Simulation summary

Q: What does r2SCAN meta-GGA give for Li2 Mg1 Sb1 (P4/mmm) (same cell size and shape as Li₂MgBi) (remark: without LO-TO splitting)?
A: The ω_max(Γ) is 331 cm-1.